formula; symmetry; theory; net magnetic moment μ [Bohr magnetons per atom]
RbVO(PO4); P212121; r2SCAN+U; 0.12